Calculated properties

- Fe5Ga2Ge (I4/mmm): DFT (PBEsol) volume 11.2 A^3/atom
- TiAuF6 (Fm-3m), on the lattice of HfAuF6: r2SCAN meta-GGA mean nearest-neighbor separation 1.956 Å, ⟨d$_{NN}$⟩ (Ti site, 6-fold coordination) 1.902 Å